DFT results

According to r²SCAN+rVV10, the band of the symmetric C-H stretch of CH3 bonded to two Al (one mode per cell) at the reacting site after the step O-SiMe3* + Al2Me6 → O-Al2Me5* + SiMe4 (earlier: SiMe3(NMe2) binds at O-H and loses NMe2 as HNMe2) on α-cristobalite SiO2(101) surface with 4.9 single silanol groups per nm² (in-plane cell area of 1.6 nm²) (remark: such values missed their lab check in r2SCAN+rVV10; the product may have lower forms) has a harmonic wavenumber of 2970 cm-1, an anharmonic wavenumber (Morse estimate) of 2844 cm-1 and a harmonic wavenumber with D in place of H of 2115 cm-1.